- Ru-doped Σ7 (321)[-111] symmetric tilt grain boundary in fcc Rh, Rh substitutional site, 2.4 Å off the boundary plane, 1 solute/0.81 nm²: DFT (r2SCAN) (remark: this method missed its lab check) segregation energy from substitutional solution in bulk rhodium (negative when the solute is bound) 0.09 eV